compound; space group; system; method; remark; result
single gas-phase pair of neutral Sc and Hg atoms; -; lowest electronic state found, head-on collision, by centre-of-mass energy; scalar-relativistic LDA; not checked against measurements; "minimum interatomic separation R_min in a collision at 1 eV 2.161 Å; minimum interatomic separation R_min in a collision at 3 eV 1.969 Å; minimum interatomic separation R_min in a collision at 10 eV 1.696 Å; minimum interatomic separation R_min in a collision at 30 eV 1.419 Å; minimum interatomic separation R_min in a collision at 100 eV 1.120 Å; minimum interatomic separation R_min in a collision at 300 eV 0.873 Å"
NiSi2 (nickel silicide); Fm-3m; slip on (001) with slip vector [100], between atomic planes 1.39 Å apart, under 2% compressive biaxial strain in the plane; LDA on r²SCAN geometries; not checked against measurements; γ_us (normal relaxation only) 1681 mJ/m²
Ga2O3 (gallium oxide); C2/m; β-gallia-type structure, axes b < c < a, β = 104°, in hydrostatic tension; HSE06 on r²SCAN geometries; "not checked against measurements; in r2SCAN an instability sets in before the peak"; σ_ideal in hydrostatic tension (est. at r2SCAN ε_peak) 18.0 GPa
Gd-doped tetragonal (P42/nmc) Hf0.5Zr0.5O2 with Gd on 6.25% of cation sites and compensating vacancies on 1.56% of O sites; -; clamped to the polar phase's (001) plane at -3% biaxial strain, in its own lowest orientation, one quasi-random Hf15Zr15Gd2O63 cell; r²SCAN+rVV10; not checked against measurements; "shortest pseudocubic lattice parameter 4.906 Å; intermediate pseudocubic lattice constant 5.111 Å; length of the longest pseudocubic cell edge 5.228 Å"
LiSrGe2 (lithium strontium germanide); Pnma; r2SCAN structure, axes b < a < c; PBEsol + Boltzmann transport with a constant relaxation time; "the same calculation in r2SCAN missed its lab check on Hall coefficients for a constant mean free path; a component's sign depends on the scattering that is assumed; so anisotropic that a polycrystal's value can lie far from the mean"; "ordinary Hall coefficient for B ∥ a and ω_cτ ≪ 1 at 295 K (R_H < 0 for electrons) -2.29 ×10⁻¹⁰ m³/C; ordinary Hall coefficient R_0 at 295 K in a weak field parallel to b (negative for electron-like carriers) -9.66 ×10⁻¹⁰ m³/C; 295 K low-field ordinary Hall coefficient (B along c, electrons negative, holes positive) 1.28 ×10⁻¹⁰ m³/C; orientationally averaged weak-field ordinary Hall coefficient at 295 K -3.56 ×10⁻¹⁰ m³/C"
pristine Ru(0001); -; C atom (bonded to H and 2 C, and to Ru of the surface) of intact adsorbed (benzene)(1,3-cyclohexadiene)ruthenium, coverage 0.99 per nm²; r²SCAN+rVV10; "partly dissociated, with a bond stretched by over 18%; at best metastable, as a reacted form is lower"; "C–H bond length 1.09 Å; smallest bonded C–C distance 1.46 Å; largest bond length d(C–C) 1.50 Å; bond length between adsorbate C and surface Ru 2.15 Å; vertical distance above the highest heavy atom of the adsorbate-free surface 2.1 Å"
Co6 cluster on Cu(111); -; unreacted with the surface; r²SCAN+rVV10; this method missed its lab check; energy of the heaped or upright form less the flat-lying form 0.25 eV
F_O in a-InGaZnO4; -; charge +1, as a fluoride ion, with F bonded to Ga at 1.85 Å, Zn at 2.20 Å; DFT (r2SCAN); a learned potential made the glass; "highest harmonic LVM wavenumber of the defect in a rigid host 442 1/cm; Bader partial charge on that fluorine -0.78 e"
diamond cubic Si; Fd-3m; Se_Si–V_Si pair, charge 0, spin 1, about C3v symmetry, nucleus: Si with 4 Si at 2.35 to 2.37 Å, 2.37 Å from the atom with the most spin, mean of 6 alike; DD-PBE0 on HSE06 geometries; "the ground state is unsure; the isotropic part lacks core polarization"; "Fermi-contact hyperfine coupling a for silicon-29 -10.5 MHz; anisotropic HF interaction constant b for ²⁹Si (defined by A∥ = a + 2b) -2.32 MHz"
second transition state in the aqueous oxidation of the Si-Si bond of Si(OSiH3)2(SiH3)-SiH3 (a cluster model of silicon under its native oxide) by H2O2; -; "3 further explicit waters, etchant at 1 mol/L, multistep oxidation; at this point: Si-O forms, Si-Si breaks, O-O breaks and H transfer"; B3LYP-D4/C-PCM; -; "Si-Si bond distance (bond to the leaving group) 2.501 Å; magnitude of the imaginary wavenumber 376 1/cm"
wurtzite-type GaN with indium substituted on 33.3% of the cation sites; -; (0001) film at 0% biaxial strain, one quasi-random Ga32In16N48 cell, uniform polarization reversal through the layered hexagonal structure; DFT-LDA; not checked against measurements; "transition-state energy for polarization switching, relative to the initial polar state 524.4 meV per formula unit; energy offset of the reversed-polarization state from the starting state, without dopant migration 0.1 meV per formula unit; P_sp (half the switching charge along c) 126.5 μC/cm2"
In,Ta-codoped polar orthorhombic HfO2 (Pca2₁) with 12.5% In and 12.5% Ta on the cation sites; -; stress-free, one quasi-random Hf24In4Ta4O64 cell, single domain, axis 1 the long one and 3 along the polarization as counted from fluorite; r²SCAN+rVV10; not checked against measurements; "C44 94 GPa; C55 89 GPa; C66 131 GPa"